Simulation summary

Q: What does BLYP give for gold cobalt oxide (AuCoO2) (P6_3/mmc) (-0.75% [0001] uniaxial strain)?
A: The theoretical band gap is 0.22 eV.

Q: What does rVV10 give for C10H6Cl2AuI4N2 (P-1)?
A: The formation energy is -0.06 eV/atom.

Q: What does DFT-LDA give for Ag3AsCa3P2 (P-6) (remark: without LO-TO splitting)?
A: The highest zone-center phonon frequency is 273 cm-1.

Task: estimate the HSE06 hybrid DFT result for In4GaP3As2 (Cm).
Answer: theoretical smallest direct gap 1.146 eV

Task: estimate the PET-OMat-S (machine-learned potential) result for calcium iron palladium germanide (CaFePdGe2) (I-4m2) (remark: not the ground state).
Answer: bulk modulus 69 GPa

Q: What does DFT (PBEsol) give for Cs2MnF6 (P-3m1) (-2% biaxial strain in the (0001) plane) (remark: doubtful)?
A: The mean electron effective mass is 8.72 m_e.

Task: estimate the SevenNet-0 (machine-learned potential) result for ordered CsZnSb0.5P0.5 (P-6m2).
Answer: elastic constant C44 6.75 GPa, Poisson's ratio (Hill average) 0.306, longitudinal speed of sound in a polycrystal 2.748 km/s, transverse speed of sound in a polycrystal 1.452 km/s and elastic Debye temperature 150.3 K

Q: What does PET-OMAD-S (machine-learned potential) give for ordered In0.2Al0.8N (Imm2) (remark: without LO-TO splitting)?
A: The highest zone-center phonon frequency is 762 cm-1.

Q: What does PBEsol+DMFT give for CaMoO3 (I4/mcm)?
A: The largest lasting moment of a d shell in the paramagnet is 0.620 μB, the largest instantaneous moment of a d shell is 1.794 μB and the mass enhancement of the quasiparticles is 1.630.

Task: estimate the HSE06 hybrid DFT result for GdSb2O4Cl (P4/mmm).
Answer: net magnetic moment 0.88 μB/atom

Q: What does HSE06 hybrid DFT give for Sc2VPO8 (I-4m2) (at 6 GPa)?
A: The volume is 10.8 Å³/atom.

Task: estimate the DFT (PBEsol) result for terbium zirconium arsenide (Tb3ZrAs4) (Cmmm).
Answer: formation energy -1.45 eV/atom